Relaxed structures from a DFT study of interstitial Mn in Zn4SeS3 (P-43m)

They can include metastable forms and reference structures, such as a clean host or a free molecule. Learned potentials proposed many of the starting structures, and made any amorphous part.

A periodic cell (MnS18Se6Zn24, atomic moments summing to 3 μB), relaxed in r2SCAN:
49
Lattice="-5.4591 -5.4591 5.4591 -5.4591 5.4591 5.4591 -5.4591 0 -10.9182" pbc="T T T"
S -8.154 0.345 -8.176
Mn -7.148 -1.465 -7.244
Zn -6.789 1.595 -6.833
Se -10.844 -0.062 -5.519
Se -5.446 -0.011 -5.486
S -8.067 -2.835 -5.384
S -8.165 2.787 -5.404
Se -10.921 5.407 -5.449
Zn -9.455 1.336 -4.115
Zn -9.524 -4.127 -4.037
Zn -6.809 -1.437 -4.011
S -10.827 -2.673 -2.763
S -13.611 -0.03 -2.744
S -8.119 -0.005 -2.729
S -2.734 -0.037 -2.742
S -5.41 2.697 -2.719
S -10.781 2.6 -2.621
Zn -14.955 -1.405 -1.404
Zn -9.435 -1.402 -1.411
Zn -4.045 -1.438 -1.424
Zn -12.241 1.231 -1.354
Zn -6.798 1.377 -1.384
Zn -9.416 4.01 -1.367
S -8.16 -2.775 -0.027
Se -10.833 -0.089 0.048
Se -5.412 -0.041 0.005
S -8.112 2.697 0.034
Zn -4.089 1.492 1.321
Zn -9.482 -4.071 1.398
Zn -6.857 -1.44 1.361
Zn -9.469 1.379 1.395
Zn -6.822 4.069 1.405
Zn -12.274 -1.412 1.459
S -5.53 -2.831 2.662
S -8.148 -0.041 2.692
S -10.87 2.686 2.726
S -5.445 2.748 2.725
S -13.609 -0.021 2.758
Zn -4.103 -1.501 3.872
Zn -9.482 -1.397 4.038
Zn -6.787 1.327 3.997
Zn -6.865 -4.126 4.062
Zn -12.265 1.37 4.064
S -8.191 2.62 5.333
S -8.147 -2.718 5.411
Se -10.88 -0.03 5.451
Zn -6.988 3.974 6.739
Zn -6.818 -1.397 6.818
Zn -9.476 1.385 6.846

A periodic cell (MnS18Se6Zn24, charge +1, atomic moments summing to 3.7 μB), relaxed in r2SCAN with forces of up to 0.20 eV/Å left:
49
Lattice="-5.4591 -5.4591 5.4591 -5.4591 5.4591 5.4591 -5.4591 0 -10.9182" pbc="T T T"
Zn -6.795 1.348 -6.937
Se -10.911 -5.432 -5.455
S -8.196 -2.709 -5.459
Se -5.244 -0.177 -5.374
S -8.379 2.952 -5.308
Mn -6.883 1.423 -4.494
Zn -9.525 -4.033 -4.075
Zn -6.815 -1.518 -4.034
Zn -9.709 1.461 -4.044
S -8.173 0.043 -2.786
S -10.91 -2.707 -2.748
S -2.647 0.003 -2.691
S -10.999 2.77 -2.686
Zn -9.417 3.986 -1.522
Zn -9.533 -1.427 -1.391
Zn -4.02 -1.384 -1.407
Zn -12.361 1.398 -1.381
Zn -6.827 1.404 -1.357
Zn -6.826 -4.034 -1.345
S -8.16 -2.688 0.007
Se -10.884 0.039 -0.031
Se -5.424 0.005 -0.014
S -8.161 2.729 -0.015
Zn -9.363 -4.073 1.426
Zn -6.817 -1.37 1.411
Zn -1.415 -1.368 1.363
Zn -12.335 -1.193 1.419
Zn -9.496 1.42 1.397
Zn -4.046 1.425 1.384
Zn -6.836 4.065 1.386
S -10.928 -2.718 2.665
S -5.43 -2.709 2.719
S -8.173 0.014 2.708
S -2.723 0.018 2.701
S -5.465 2.719 2.708
S -13.649 0.097 2.773
S -10.879 2.705 2.774
Zn -4.038 -1.372 4.036
Zn -6.808 -4.016 4.076
Zn -9.47 -1.349 4.066
Zn -6.862 1.412 4.053
S -8.183 -2.713 5.442
Se -5.463 -0.001 5.433
S -8.176 2.738 5.447
Se -10.896 -0.002 5.46
Zn -6.86 -1.386 6.84
Zn -9.504 1.424 6.846
S -8.179 0.015 8.166
Zn -9.598 -1.319 9.413

A periodic cell (MnS18Se6Zn24, charge +1, atomic moments summing to 3.7 μB), relaxed in r2SCAN:
49
Lattice="-5.4591 -5.4591 5.4591 -5.4591 5.4591 5.4591 -5.4591 0 -10.9182" pbc="T T T"
Se -5.467 -0.002 -10.884
S -7.938 -0.281 -7.926
Zn -6.762 1.414 -6.752
Zn -9.522 -1.544 -6.736
Se -10.89 -0.007 -5.474
S -8.185 2.724 -5.46
S -8.156 -2.817 -5.373
Se -5.396 -0.033 -5.393
Zn -9.483 1.368 -4.067
Zn -12.207 3.935 -4.069
Zn -9.519 -4.106 -3.998
Zn -12.294 -1.365 -4.039
Zn -6.827 -1.438 -4.033
S -10.927 -2.745 -2.721
S -8.19 -0.051 -2.745
S -13.632 -0.002 -2.71
S -2.772 0.06 -2.659
S -10.855 2.65 -2.698
Zn -6.914 1.366 -1.462
Zn -6.863 -4.077 -1.391
Zn -14.963 -1.361 -1.37
Zn -9.517 -1.426 -1.391
Zn -4.041 -1.431 -1.394
Zn -12.293 1.366 -1.364
Zn -9.511 4.041 -1.394
S -8.174 -2.743 0.011
Se -10.901 -0.039 0.02
Se -5.462 -0.014 -0.01
S -8.156 2.731 0.005
Mn -4.932 2.483 0.498
Zn -9.513 -4.031 1.42
Zn -12.334 -1.401 1.41
Zn -6.854 -1.428 1.407
Zn -9.535 1.42 1.365
Zn -6.996 4.169 1.459
Zn -3.755 0.969 1.779
S -5.427 -2.742 2.719
S -8.141 0.064 2.651
S -10.917 -2.718 2.753
S -13.639 -0.028 2.765
S -10.896 2.698 2.761
S -5.554 2.823 2.792
Zn -9.46 -1.274 3.915
Zn -6.811 -4.056 4.057
Zn -6.877 1.383 4.086
S -8.122 -2.611 5.345
Se -10.909 -0.037 5.472
S -8.186 2.714 5.482
Zn -9.496 1.372 6.871

A periodic cell (MnS18Se6Zn24, charge -1, atomic moments summing to 3.7 μB), relaxed in r2SCAN with forces of up to 0.17 eV/Å left:
49
Lattice="-5.4591 -5.4591 5.4591 -5.4591 5.4591 5.4591 -5.4591 0 -10.9182" pbc="T T T"
S -8.172 -0.076 -8.026
Zn -9.54 -1.443 -6.748
Zn -6.879 1.383 -6.729
S -8.21 -2.738 -5.362
S -8.307 2.734 -5.438
Se -5.417 0.11 -5.302
Zn -9.65 -4.064 -4.059
Zn -6.866 -1.347 -4.042
Zn -9.613 1.411 -4.022
Zn -12.369 -1.388 -3.904
S -5.534 -2.731 -2.702
S -2.741 -0.208 -2.719
S -8.325 -0.058 -2.733
S -5.791 2.638 -2.719
S -10.981 2.757 -2.68
S -10.983 -2.757 -2.645
S -13.673 0.017 -2.614
Zn -6.936 -4.096 -1.439
Zn -4.083 -1.479 -1.373
Zn -9.597 -1.432 -1.36
Zn -7.076 1.286 -1.353
Zn -12.344 1.423 -1.319
Zn -9.64 4.141 -1.34
S -8.177 -2.714 -0.084
Se -5.428 0.035 -0.021
S -8.287 2.758 -0.03
Se -10.973 -0.026 0.071
Zn -12.481 -1.388 1.426
Zn -6.79 -1.447 1.35
Zn -1.407 -1.342 1.407
Zn -9.604 1.478 1.4
Zn -6.852 3.989 1.39
Zn -4.082 1.272 1.638
Zn -9.283 -3.842 1.708
S -8.026 0.277 2.548
S -5.358 -2.714 2.732
S -13.775 0.015 2.731
S -5.449 2.735 2.812
Zn -8.673 -1.829 3.156
Zn -7.229 -3.777 3.771
Zn -6.873 1.461 4.137
Zn -4.168 4.144 4.158
Mn -10.32 -2.227 4.858
Se -5.627 -5.335 5.41
Se -5.544 -0.035 5.518
Se -10.966 0.07 5.491
S -8.211 2.726 5.536
S -8.216 -2.83 5.797
Zn -9.493 1.36 6.918

A periodic cell (MnS18Se6Zn24, charge -1, atomic moments summing to 3.7 μB), relaxed in r2SCAN:
49
Lattice="-5.4591 -5.4591 5.4591 -5.4591 5.4591 5.4591 -5.4591 0 -10.9182" pbc="T T T"
Zn -7.038 1.158 -7.091
Se -5.519 0.035 -5.54
S -8.179 -2.704 -5.39
S -8.339 2.902 -5.273
Zn -6.836 -1.357 -4.051
Zn -9.444 -4.101 -4.047
Zn -9.55 1.33 -4.025
S -2.791 -0.067 -2.829
S -5.46 -2.715 -2.735
S -10.594 -2.635 -2.72
S -8.099 0.074 -2.724
S -10.9 2.719 -2.733
S -13.72 0.158 -2.574
Mn -12.707 -1.9 -1.833
Zn -6.824 -4.03 -1.364
Zn -9.331 -1.325 -1.357
Zn -4.126 -1.347 -1.357
Zn -9.529 4.059 -1.397
Zn -6.739 1.373 -1.348
Zn -12.313 1.515 -1.348
S -8.126 -2.718 0.043
Se -10.905 0.012 -0.006
S -8.187 2.718 -0.05
Se -5.331 0.11 0.085
Se -0.154 0.102 0.11
Zn -9.541 -4.056 1.338
Zn -6.756 -1.325 1.327
Zn -9.502 1.446 1.393
Zn -6.867 4.027 1.352
Zn -12.32 -1.34 1.472
Zn -3.273 2.076 2.063
S -5.516 -2.79 2.69
S -10.932 -2.734 2.661
S -2.887 -0.337 2.659
S -8.178 0.014 2.654
S -5.504 2.755 2.739
S -13.623 0.023 2.805
Zn -6.939 -4.122 3.921
Zn -9.547 -1.365 3.919
Zn -6.844 1.351 4.011
Zn -4.166 -1.538 4.108
Zn -4.33 4.165 4.149
S -8.287 -2.788 5.167
Se -10.893 -0.031 5.436
S -8.201 2.663 5.37
Se -5.511 -0.047 5.484
Zn -6.953 -1.627 6.661
Zn -9.525 1.42 6.821
Zn -6.912 3.922 6.829

A periodic cell (MnS36Se12Zn48, charge -1, atomic moments summing to 3.7 μB), relaxed in r2SCAN:
97
Lattice="5.4591 10.9182 5.4591 5.4591 5.4591 -10.9182 -5.4591 10.9182 -5.4591" pbc="T T T"
Zn 1.329 17.742 -14.831
S 2.752 10.907 -13.608
S 0.047 13.641 -13.636
S 2.747 16.354 -13.599
S 2.715 21.811 -13.611
Zn 1.411 14.964 -12.257
Zn 4.079 17.762 -12.289
Zn 4.021 23.174 -12.266
S 2.75 8.198 -10.899
Se -0.015 10.916 -10.871
S 2.814 13.632 -10.944
Se -0.002 16.401 -10.913
S 2.743 19.091 -10.907
Se 5.478 21.813 -10.889
Zn -1.516 14.978 -9.593
Zn 4.104 9.533 -9.527
Zn 1.506 12.279 -9.547
Zn 4.09 14.966 -9.499
Zn 1.406 17.771 -9.495
Zn 4.074 20.406 -9.502
Zn 6.88 23.194 -9.464
S 0.395 13.888 -8.388
S 2.752 5.485 -8.206
S 0.04 8.139 -8.164
S 2.77 10.893 -8.172
S 5.48 13.636 -8.16
S 2.814 16.43 -8.191
S 5.51 19.121 -8.172
S 2.741 21.793 -8.187
S 5.414 8.193 -8.131
S 0.035 19.117 -8.148
Zn -1.7 13.225 -7.809
Zn 1.4 9.509 -6.858
Zn 4.112 17.795 -6.86
Zn 4.085 23.209 -6.907
Zn 4.037 6.863 -6.816
Zn 6.855 9.492 -6.832
Zn 4.08 12.303 -6.835
Zn 1.542 15.039 -6.803
Zn 6.89 14.962 -6.833
Zn 9.513 17.755 -6.834
Zn 1.38 20.475 -6.777
Zn 6.868 20.455 -6.813
Mn -2.208 11.566 -6.159
Se 0 16.338 -5.452
S 2.739 19.057 -5.471
Se 0.024 5.438 -5.448
S -2.706 8.122 -5.392
S 2.734 8.209 -5.437
Se -5.438 10.884 -5.442
Se 0.049 10.91 -5.43
Se 5.474 10.902 -5.429
S 2.765 13.628 -5.418
S 8.201 13.634 -5.416
Se 5.484 16.373 -5.446
S -2.824 13.673 -5.252
Zn 1.399 6.886 -4.057
Zn 1.397 17.75 -4.057
Zn 6.893 17.781 -4.063
Zn -1.357 9.504 -4.025
Zn 4.081 9.503 -4.02
Zn 1.424 12.302 -4.013
Zn 6.872 12.302 -4.023
Zn -1.373 14.962 -3.99
Zn 4.072 14.977 -4.05
Zn 9.539 14.962 -4.02
Zn 4.09 20.331 -4.047
Zn 1.822 23.609 -3.707
S 2.73 5.546 -2.721
S 0.027 8.191 -2.702
S 2.771 10.91 -2.688
S 0.032 13.633 -2.686
S 5.428 13.618 -2.744
S 2.743 16.374 -2.714
S -0.086 18.996 -2.732
S 2.608 21.464 -2.725
Zn 1.455 3.999 -1.46
Zn 6.821 15 -1.509
Zn -1.334 6.835 -1.391
Zn 4.082 6.873 -1.379
Zn 1.442 9.505 -1.374
Zn 1.438 14.966 -1.371
Zn 4.079 17.753 -1.371
Zn 4.144 12.241 -1.32
Zn 1.299 20.197 -1.347
S 8.193 13.693 -0.24
Se 0.066 5.445 -0.002
S 2.768 8.2 0.037
Se 0.035 10.911 0.019
S 2.751 13.621 0.004
Se 5.61 11.025 0.145
Zn 1.424 6.859 1.415
Zn 4.139 9.57 1.376
Zn 1.435 12.309 1.42
Zn 4.041 14.969 1.398
S 2.748 10.894 2.748
S 5.37 13.664 2.767

A periodic cell (MnS36Se12Zn48, charge -1, atomic moments summing to 3.7 μB), relaxed in r2SCAN:
97
Lattice="5.4591 10.9182 5.4591 5.4591 5.4591 -10.9182 -5.4591 10.9182 -5.4591" pbc="T T T"
Zn 1.32 17.71 -15.008
S 2.699 16.364 -13.643
Zn 1.385 14.949 -12.318
Zn 4.061 17.711 -12.273
Zn 4.041 23.196 -12.296
Se 5.422 10.873 -10.904
Se -0.031 10.989 -10.893
S 2.732 13.661 -10.892
Se -0.02 16.341 -10.907
S 2.68 19.071 -10.93
Se 5.435 21.778 -10.893
Se 5.543 16.483 -10.808
S 2.7 8.092 -10.622
Zn 1.405 12.327 -9.487
Zn 6.817 12.291 -9.509
Zn -1.431 14.953 -9.509
Zn 4.1 15.017 -9.54
Zn 1.37 17.746 -9.513
Zn 3.954 20.419 -9.516
Zn 4.032 9.522 -9.422
Zn 7.122 17.999 -9.239
S 5.453 8.159 -8.159
S 8.162 10.901 -8.177
S -0.047 13.623 -8.165
S 5.413 13.616 -8.177
S 8.177 16.162 -8.198
S 2.637 16.282 -8.192
S 5.153 18.992 -8.17
S 2.684 21.835 -8.171
S 5.434 24.58 -8.217
S 2.691 10.926 -8.134
Zn 7.743 19.998 -7.785
Zn 9.192 18.037 -7.175
Zn 4.049 6.827 -6.85
Zn 6.836 9.493 -6.857
Zn 4.046 23.24 -6.896
Zn 1.363 9.492 -6.836
Zn -1.442 12.291 -6.839
Zn 4.027 12.311 -6.827
Zn 1.336 14.925 -6.823
Zn 6.824 14.908 -6.833
Zn 3.869 17.646 -6.817
Zn 1.37 20.418 -6.848
Mn 6.074 19.645 -6.085
Se 10.776 16.496 -5.573
Se 0.038 5.491 -5.507
S 2.721 8.171 -5.465
Se 5.446 10.906 -5.453
S 2.733 24.534 -5.466
Se -0.024 10.908 -5.439
S -2.751 13.619 -5.426
S 2.699 13.634 -5.427
S 8.179 13.612 -5.443
Se -0.04 16.361 -5.443
Se 5.438 16.359 -5.437
S 2.672 19.093 -5.42
Zn 4.039 9.499 -4.071
Zn 6.849 12.306 -4.056
Zn 9.541 15.012 -4.136
Zn 1.382 6.87 -4.038
Zn -1.431 9.497 -4.045
Zn 1.376 12.299 -4.032
Zn -1.431 14.949 -4.038
Zn 4.034 14.964 -4.038
Zn 1.358 17.755 -4.036
Zn 4.039 20.456 -4.043
Zn 6.825 17.657 -3.871
S -2.535 5.73 -2.936
S 0.133 2.733 -2.786
S 2.717 5.456 -2.73
S 0.029 8.238 -2.709
S 5.443 8.174 -2.731
S 2.724 10.89 -2.736
S -0.038 13.62 -2.716
S 5.466 13.638 -2.742
S 8.214 16.284 -2.674
S 2.708 16.375 -2.726
S -0.018 19.063 -2.7
S 5.407 19.093 -2.689
S 2.705 21.802 -2.706
Zn 4.079 12.282 -1.451
Zn 1.422 4.041 -1.382
Zn 4.037 6.845 -1.411
Zn -1.358 6.913 -1.362
Zn 6.858 14.927 -1.377
Zn 1.383 14.954 -1.423
Zn 3.997 17.779 -1.364
Zn 1.292 20.493 -1.373
Zn 1.362 9.579 -1.338
S 2.779 13.649 -0.129
S 2.685 8.139 -0.023
Se 5.431 10.886 0.012
S 2.677 19.164 -0.036
Zn 4.153 14.927 1.317
Zn 1.352 17.826 1.339
Zn 4.05 9.406 1.375
Zn 6.899 12.264 1.38

A periodic cell (MnS18Se6Zn24, charge +1, atomic moments summing to 3.8 μB), relaxed in r2SCAN with forces of up to 0.12 eV/Å left:
49
Lattice="-5.4591 -5.4591 5.4591 -5.4591 5.4591 5.4591 -5.4591 0 -10.9182" pbc="T T T"
Se -5.497 -0.016 -10.876
Zn -6.886 -1.419 -9.484
S -8.188 -0.089 -8.068
Zn -9.577 -1.447 -6.788
Zn -6.897 1.393 -6.784
S -8.238 -2.753 -5.409
Se -5.503 -0.029 -5.421
S -8.255 2.712 -5.423
Zn -9.585 -4.053 -4.021
Zn -12.337 -1.379 -3.951
Zn -6.905 -1.421 -4.035
Zn -9.596 1.38 -4.045
Zn -4.107 1.37 -4.039
S -5.634 2.633 -2.765
S -10.973 -2.755 -2.666
S -5.499 -2.728 -2.688
S -8.314 -0.085 -2.735
S -13.675 0.021 -2.677
S -2.765 0.008 -2.697
S -10.962 2.708 -2.698
Zn -6.93 -4.05 -1.383
Zn -4.072 -1.412 -1.389
Zn -7.059 1.285 -1.438
Zn -9.591 4.084 -1.414
Zn -14.981 -1.364 -1.344
Zn -9.595 -1.439 -1.34
Zn -12.353 1.407 -1.344
Mn -4.953 2.942 -0.511
Se -5.442 0.053 -0.025
S -8.207 2.787 -0.035
S -8.225 -2.731 0.055
Se -10.961 -0.011 0.052
Zn -6.806 -1.419 1.347
Zn -9.603 1.515 1.327
Zn -12.431 -1.374 1.416
Zn -6.922 4.082 1.464
Zn -4.019 1.283 1.592
S -7.971 0.287 2.5
S -5.429 2.777 2.743
S -5.514 -2.738 2.759
S -13.709 0.02 2.76
Zn -9.228 -0.934 3.765
Zn -6.881 -4.088 4.101
Zn -6.797 1.505 4.134
Se -10.948 0.02 5.483
Se -5.531 -0.025 5.48
S -8.232 2.727 5.494
S -8.157 -2.828 5.627
Zn -9.536 1.402 6.922

A periodic cell (MnS36Se12Zn48, charge +1, atomic moments summing to 3.7 μB), relaxed in r2SCAN:
97
Lattice="5.4591 10.9182 5.4591 5.4591 5.4591 -10.9182 -5.4591 10.9182 -5.4591" pbc="T T T"
S 2.732 21.817 -13.638
S 2.56 16.58 -13.505
Zn 1.21 15.024 -12.312
Zn 4.027 17.945 -12.253
S 2.754 13.677 -11.001
Se 5.486 10.852 -10.853
Se -0.067 16.409 -10.857
S 2.693 19.173 -10.848
Zn 4.021 9.489 -9.502
Zn 1.374 12.293 -9.54
Zn 6.871 12.306 -9.496
Zn -1.432 14.951 -9.501
Zn 4.069 14.986 -9.483
Zn 1.387 17.788 -9.492
Zn 4.061 20.479 -9.489
S 5.436 8.19 -8.185
S 2.715 10.93 -8.211
S 0.013 13.642 -8.213
S 5.45 13.635 -8.196
S 2.717 16.367 -8.196
S 8.178 16.37 -8.196
S 5.448 19.095 -8.199
S 2.709 21.853 -8.182
S 5.435 24.559 -8.217
Zn 4.039 6.851 -6.88
Zn 1.388 9.514 -6.892
Zn 6.833 9.524 -6.862
Zn -1.389 12.306 -6.896
Zn 4.035 12.315 -6.865
Zn 1.393 14.959 -6.862
Zn 6.843 14.972 -6.867
Zn 4.046 17.766 -6.864
Zn 1.388 20.434 -6.863
Zn 6.845 20.417 -6.87
Zn 4.033 23.241 -6.865
S 2.733 8.206 -5.49
Se 0.001 10.915 -5.486
Se 5.443 10.927 -5.47
S -2.707 13.648 -5.494
S 2.707 13.624 -5.456
S 8.179 13.643 -5.48
Se 0.012 16.362 -5.461
Se 5.443 16.365 -5.472
S 2.726 19.104 -5.473
S 8.175 19.096 -5.473
Se 5.453 21.837 -5.491
Zn -1.469 9.461 -4.269
Zn -4.128 12.402 -4.158
Zn 1.481 6.794 -4.149
Zn 4.063 9.514 -4.077
Zn 6.854 12.319 -4.073
Zn -1.409 14.981 -4.076
Zn 4.049 14.956 -4.078
Zn 9.497 14.975 -4.087
Zn 1.41 17.77 -4.066
Zn 6.851 17.754 -4.085
Zn 4.054 20.433 -4.083
Zn 1.385 12.294 -4.046
S 2.73 16.357 -2.754
S 5.462 19.103 -2.765
S 2.733 5.445 -2.716
S 5.44 8.193 -2.72
S 2.75 10.918 -2.73
S 5.458 13.645 -2.743
S -0.007 13.658 -2.736
S 8.183 16.368 -2.746
S 0.002 19.083 -2.734
S 2.732 21.833 -2.748
S 0.2 8.019 -2.582
Mn -1.381 9.541 -1.859
Zn 4.083 17.746 -1.461
Zn 1.396 4.049 -1.413
Zn -1.357 6.672 -1.386
Zn 4.075 6.836 -1.391
Zn 4.085 12.319 -1.401
Zn 1.395 14.989 -1.412
Zn 6.852 14.968 -1.421
Zn -1.401 17.763 -1.401
Zn 1.381 20.44 -1.446
Zn 1.572 9.485 -1.344
S 2.682 19.042 -0.104
Se 0.009 10.925 -0.028
Se 5.466 10.92 0.003
S 2.726 13.647 -0.024
S 8.176 13.649 -0.007
Se 0.003 16.376 0.003
Se 5.454 16.366 -0.02
S 2.794 8.154 0.07
Zn 4.098 9.526 1.427
Zn 6.863 12.319 1.4
Zn 1.445 12.361 1.426
Zn 4.063 14.956 1.376
Zn 1.405 17.773 1.394
S 5.456 13.648 2.723
S 2.724 16.347 2.705
Zn 4.044 12.32 4.04
Se 5.447 10.912 5.43

A periodic cell (MnS36Se12Zn48, atomic moments summing to 3 μB), relaxed in r2SCAN:
97
Lattice="5.4591 10.9182 5.4591 5.4591 5.4591 -10.9182 -5.4591 10.9182 -5.4591" pbc="T T T"
Zn 1.354 17.759 -14.893
S 2.717 10.933 -13.632
S 2.731 16.368 -13.644
Zn 1.396 14.979 -12.316
Zn 4.017 23.201 -12.292
S 2.763 13.661 -10.956
S 2.702 8.196 -10.9
Se -0.001 10.934 -10.911
Se 5.442 10.942 -10.932
S -2.701 13.67 -10.941
Se 0.015 16.378 -10.907
S 2.733 19.096 -10.925
Se 5.455 21.829 -10.909
Zn 1.494 12.297 -9.57
Zn 4.076 9.509 -9.535
Zn -1.385 14.963 -9.509
Zn 4.082 14.967 -9.536
Zn 1.411 17.782 -9.506
Zn 4.047 20.428 -9.527
Zn 6.849 23.225 -9.499
S 0.209 13.749 -8.286
S 2.735 5.45 -8.179
S 5.412 8.18 -8.151
S 2.761 10.909 -8.189
S 8.167 10.905 -8.174
S 5.461 13.63 -8.194
S 8.164 16.344 -8.205
S 2.792 16.407 -8.211
S 0.024 19.107 -8.162
S 5.475 19.12 -8.195
S 2.728 21.823 -8.181
S 5.453 24.57 -8.189
S 0.028 8.163 -8.15
Zn -1.049 12.399 -6.983
Zn 6.842 9.497 -6.854
Mn -3.375 12.216 -6.852
Zn 6.84 14.96 -6.861
Zn 4.098 17.787 -6.863
Zn 9.422 17.766 -6.863
Zn 6.853 20.451 -6.852
Zn 4.051 23.232 -6.875
Zn 4.048 6.838 -6.828
Zn 1.45 9.504 -6.848
Zn 4.078 12.305 -6.846
Zn 1.51 15.032 -6.846
Zn 1.397 20.453 -6.812
S 8.17 13.639 -5.45
Se 0.025 16.363 -5.467
Se 5.473 16.378 -5.45
Se 10.893 16.374 -5.479
S 2.738 19.073 -5.47
Se 0.005 5.444 -5.433
S 2.749 8.181 -5.433
Se 0.074 10.908 -5.449
Se 5.469 10.91 -5.443
S 2.765 13.652 -5.442
S -2.889 13.79 -5.289
Zn 1.412 6.857 -4.052
Zn -1.404 9.54 -4.09
Zn 4.145 20.343 -4.106
Zn 4.083 9.509 -4.035
Zn 1.449 12.309 -4.045
Zn 6.859 12.311 -4.038
Zn -1.344 15.012 -4.004
Zn 4.08 14.985 -4.039
Zn 9.49 14.954 -4.049
Zn 1.408 17.768 -4.047
Zn 6.869 17.768 -4.038
S 2.573 21.525 -2.868
S 0.009 8.208 -2.759
S 2.751 5.464 -2.736
S 2.762 10.914 -2.709
S 0.014 13.626 -2.728
S 5.466 13.648 -2.716
S 2.734 16.372 -2.717
S -0.068 19.032 -2.735
Zn 1.368 4.098 -1.455
Zn -1.379 6.88 -1.43
Zn 4.077 6.853 -1.393
Zn 1.413 9.512 -1.412
Zn -1.393 12.302 -1.395
Zn 4.085 12.311 -1.375
Zn 1.388 14.974 -1.403
Zn 6.855 14.981 -1.394
Zn 4.069 17.75 -1.379
Zn 1.339 20.271 -1.368
S 2.74 8.185 -0.008
Se 0.019 10.915 -0.007
Se 5.493 10.966 0.044
S 2.719 13.646 -0.013
S 2.736 19.065 0.028
Zn 1.41 6.85 1.391
Zn 4.077 9.52 1.382
Zn 1.406 12.319 1.4
Zn 3.999 14.993 1.391
Zn 6.937 12.419 1.461
S 5.356 13.656 2.756

A periodic cell (MnS36Se12Zn48, charge +2, atomic moments summing to 4.5 μB), relaxed in r2SCAN:
97
Lattice="5.4591 10.9182 5.4591 5.4591 5.4591 -10.9182 -5.4591 10.9182 -5.4591" pbc="T T T"
Zn 1.201 14.988 -12.341
S 2.729 8.196 -10.924
S 2.713 13.65 -10.927
Se -0.027 16.417 -10.9
S 2.716 19.137 -10.902
Zn 4.039 9.516 -9.522
Zn -1.422 14.976 -9.527
Zn 1.403 17.794 -9.507
Zn 4.061 20.473 -9.509
Zn 1.308 12.246 -9.434
Zn 4.073 15.002 -9.369
S 5.454 8.214 -8.174
S 2.742 10.933 -8.183
S 5.478 13.648 -8.17
S -0.009 13.676 -8.188
S 2.716 16.402 -8.167
S 5.439 19.115 -8.186
S 2.717 21.839 -8.188
S 5.42 24.544 -8.223
Zn 4.036 6.869 -6.881
Zn 1.394 9.517 -6.883
Zn 6.859 9.553 -6.856
Zn -1.419 12.328 -6.884
Zn 1.389 20.441 -6.865
Zn 6.842 20.425 -6.852
Zn 4.022 23.234 -6.859
Zn 4.068 12.323 -6.834
Zn 1.392 14.983 -6.842
Zn 6.865 15.001 -6.837
Zn 4.059 17.792 -6.823
S 2.735 8.218 -5.47
Se 5.467 10.933 -5.452
Se 0.022 10.959 -5.489
S -2.713 13.673 -5.467
S 2.728 13.655 -5.465
S 8.182 13.652 -5.468
Se 0.01 16.392 -5.454
Se 5.46 16.389 -5.454
S 2.717 19.119 -5.463
Se 5.448 21.845 -5.476
Zn -1.413 9.524 -4.261
Zn 1.488 6.788 -4.154
Zn -4.152 12.437 -4.155
Zn 4.082 9.524 -4.068
Zn 1.417 12.336 -4.062
Zn 6.867 12.329 -4.053
Zn -1.394 15.013 -4.062
Zn 4.056 14.982 -4.073
Zn 9.484 14.984 -4.075
Zn 1.408 17.788 -4.053
Zn 6.861 17.787 -4.058
Zn 4.045 20.436 -4.073
S -0.002 2.735 -2.732
S 2.737 5.474 -2.719
S -0.005 8.19 -2.747
S 5.458 8.195 -2.734
S -2.742 10.931 -2.747
S 2.754 10.943 -2.746
S 0.02 13.679 -2.747
S 5.458 13.661 -2.745
S 2.734 16.38 -2.744
S 8.181 16.384 -2.734
S -0.005 19.11 -2.737
S 5.455 19.12 -2.742
S 2.728 21.842 -2.739
Zn 1.398 4.058 -1.422
Zn -1.414 6.673 -1.415
Zn 4.087 6.864 -1.395
Zn 1.553 9.544 -1.388
Mn -1.38 9.553 -1.382
Zn 4.098 12.334 -1.405
Zn -1.39 12.488 -1.395
Zn 1.412 15.014 -1.4
Zn 6.848 14.978 -1.417
Zn -1.414 17.795 -1.416
Zn 4.064 17.773 -1.438
Zn 1.388 20.444 -1.435
Se 0.023 5.446 0.022
S 2.752 8.189 0.016
Se 5.467 10.931 -0.003
Se 0.045 10.978 0.042
S 2.736 13.656 -0.023
S 8.178 13.661 -0.006
Se -0.022 16.38 -0.024
Se 5.446 16.385 -0.012
S 2.7 19.085 -0.042
Se 0.005 21.824 0.004
Zn 1.413 6.87 1.411
Zn 4.089 9.54 1.403
Zn 6.863 12.326 1.4
Zn 4.071 14.965 1.382
Zn 1.368 17.771 1.364
Zn 1.522 12.438 1.519
S 2.728 5.467 2.726
S 2.748 10.921 2.743
S 2.692 16.352 2.689
Zn 4.079 12.327 4.078

A periodic cell (MnS18Se6Zn24, charge +1, atomic moments summing to 3.7 μB), relaxed in r2SCAN:
49
Lattice="-5.4591 -5.4591 5.4591 -5.4591 5.4591 5.4591 -5.4591 0 -10.9182" pbc="T T T"
S -8.21 -0.071 -8.143
Zn -6.874 1.358 -6.866
Se -5.48 -0.021 -5.459
S -8.291 2.66 -5.547
S -8.217 -2.74 -5.44
Se -10.89 5.402 -5.433
Zn -9.54 -4.054 -4.058
Zn -6.905 -1.388 -4.066
Zn -9.583 1.374 -4.072
Zn -12.239 -1.374 -3.945
S -5.615 2.683 -2.845
S -10.892 -2.753 -2.664
S -5.484 -2.716 -2.735
S -8.249 -0.015 -2.741
S -2.762 0.016 -2.735
S -10.946 2.711 -2.729
Zn -6.943 -3.984 -1.391
Zn -9.541 -1.381 -1.37
Zn -4.081 -1.381 -1.397
Zn -12.359 1.419 -1.391
Zn -6.927 1.373 -1.425
Zn -9.57 4.088 -1.449
S -8.182 2.804 -0.087
S -8.222 -2.699 0.031
Se -10.95 0.016 0.037
Se -5.48 0.027 -0.027
Zn -12.498 -1.466 1.255
Zn -9.503 1.571 1.285
Zn -9.555 -4.064 1.379
Zn -6.849 -1.384 1.38
Zn -1.42 -1.414 1.411
Zn -6.909 4.077 1.388
Zn -4.109 1.298 1.496
S -8.168 0.128 2.629
S -5.495 -2.732 2.735
S -13.647 -0.001 2.708
S -5.496 2.741 2.685
Mn -10.458 -0.503 2.965
Zn -6.789 -4.161 4.041
Zn -4.1 4.052 4.008
Zn -4.094 -1.434 4.093
Zn -6.875 1.466 4.07
Zn -9.164 -1.654 4.491
Se -5.521 -0.012 5.436
Se -10.946 0.046 5.467
S -8.218 2.752 5.455
S -7.968 -2.97 5.718
Zn -9.509 1.444 6.874
S -8.207 0.006 8.19
